DFT results

When NHNH/Mo(110) is calculated with optB88-vdW//rev-vdW-DF2 (remark: the same calculation in rev-vdW-DF2 missed its lab check on binding energies), the harmonic ΔG_ads at 200 °C, 10 Pa is -2.36 eV, the harmonic ΔG_ads at 300 °C, 10 Pa is -2.10 eV and the harmonic ΔG_ads at 400 °C, 10 Pa is -1.84 eV. When Si3H8 adsorbed on Si-terminated TaSi2(10-12) is calculated with rev-vdW-DF2 (remark: this method missed its lab check on binding energies; some starts fell apart, so it may be short-lived), the harmonic ΔG_ads at 200 °C, 10 Pa is 0.22 eV, the harmonic ΔG_ads at 300 °C, 10 Pa is 0.51 eV and the harmonic ΔG_ads at 400 °C, 10 Pa is 0.80 eV. When adsorbed AlH₃(N(CH₃)₃) on Ru(0001) is calculated with optB88-vdW//rev-vdW-DF2 (remark: the same calculation in rev-vdW-DF2 missed its lab check on binding energies), the harmonic ΔG_ads at 200 °C, 10 Pa is -2.62 eV, the harmonic ΔG_ads at 300 °C, 10 Pa is -2.35 eV and the harmonic ΔG_ads at 400 °C, 10 Pa is -2.08 eV. When O₂ adsorbed on the Al/Co termination of CoAl(110) is calculated with optB88-vdW//rev-vdW-DF2 (remark: the same calculation in rev-vdW-DF2 missed its lab check on binding energies; some starts fell apart, so it may be short-lived), the harmonic ΔG_ads at 200 °C, 10 Pa is -1.13 eV, the harmonic ΔG_ads at 300 °C, 10 Pa is -0.88 eV and the harmonic ΔG_ads at 400 °C, 10 Pa is -0.64 eV. When Al(N(CH3)2)3 adsorbed on Al-terminated Al3Ta(110) is calculated with RPBE//rev-vdW-DF2 (remark: the same calculation in rev-vdW-DF2 missed its lab check on binding energies), the harmonic ΔG_ads at 200 °C, 10 Pa is 0.42 eV, the harmonic ΔG_ads at 300 °C, 10 Pa is 0.74 eV and the harmonic ΔG_ads at 400 °C, 10 Pa is 1.05 eV. When adsorbed C₂H₂ on the Ni-terminated (100) surface of δ-Ni₂Si (axis convention b < a < c) is calculated with RPBE//rev-vdW-DF2 (remark: the same calculation in rev-vdW-DF2 missed its lab check on binding energies), the harmonic ΔG_ads at 200 °C, 10 Pa is -0.15 eV, the harmonic ΔG_ads at 300 °C, 10 Pa is 0.12 eV and the harmonic ΔG_ads at 400 °C, 10 Pa is 0.38 eV. When SiCl3CH3 adsorbed on Si-terminated MnP-type RhSi(011) (axes b < a < c) is calculated with rev-vdW-DF2 (remark: this method missed its lab check on binding energies), the harmonic ΔG_ads at 200 °C, 10 Pa is 0.73 eV, the harmonic ΔG_ads at 300 °C, 10 Pa is 0.97 eV and the harmonic ΔG_ads at 400 °C, 10 Pa is 1.20 eV. When (CH₃)₂NNH₂/Cu(111) is calculated with r²SCAN+rVV10//rev-vdW-DF2 (remark: the same calculation in rev-vdW-DF2 missed its lab check on binding energies), the harmonic ΔG_ads at 200 °C, 10 Pa is 0.15 eV, the harmonic ΔG_ads at 300 °C, 10 Pa is 0.41 eV and the harmonic ΔG_ads at 400 °C, 10 Pa is 0.67 eV.